With DFT (r2SCAN), we obtain for Ti₅Zn₂Al(001) surface (I4/mmm) an E_ads(H) from r2SCAN of -1.131 eV.